Crystal  Symmetry  Method  Remark  Result
Dy3Fe2B10  P2/m  r2SCAN meta-GGA  4f moments left out; the magnetic order is undecided  maximum on-site magnetic moment 1.80 μB; magnetization 0.00 T; absolute value of the spin polarization at EF 0.00 %; min(E_non-FM) − EFM -1 meV per magnetic atom
barium molybdenum oxide Ba₃Mo₂O₈  C2/c, No. 15  r²SCAN+U  the magnetic order is undecided  maximum on-site magnetic moment 0.43 μB; magnetization 0.11 T; min(E_non-FM) − EFM -1 meV per magnetic atom
lead manganese oxide PbMnO₃  P6₃/mmc, No. 194  r²SCAN+U  -  maximum on-site magnetic moment 2.54 μB; magnetization 0.00 T; min(E_non-FM) − EFM -53 meV per magnetic atom
nickel oxide Ni₉O₁₄  C2/m, No. 12  r²SCAN+U  -  maximum on-site magnetic moment 1.65 μB; magnetization 0.00 T; min(E_non-FM) − EFM -83 meV per magnetic atom